Simulation summary

* Ru occupying Si sites at the (131) twin plane in C54 TiSi$_{2}$, 2.74 solutes/nm², a < b < c setting: r²SCAN (remark: the solute changed the boundary's structure) closest Ru-Si approach 2.46 Å, closest Ru-Ti approach 2.63 Å, net atomic charge of the Ru solute from Bader analysis -0.98 e, expansion normal to the boundary relative to the clean boundary 0.05 Å
* Ru substituting for Si at the Σ5 (310)[001] symmetric tilt grain boundary in fluorite CoSi2, 1.12 solute atoms per nm²: r²SCAN (remark: a lower structure may exist) closest Ru-Si approach 2.32 Å, closest Ru-Co approach 2.65 Å, net atomic charge of the Ru solute from Bader analysis -0.84 e, expansion normal to the boundary relative to the clean boundary -0.05 Å